First-principles data

r2SCAN meta-GGA gives anticotunnite Na2S a formation enthalpy of -1.25 eV atom⁻¹. As measured, Na2S (Fm-3m) has a formation enthalpy of -89.8 kcal/mol (291 K).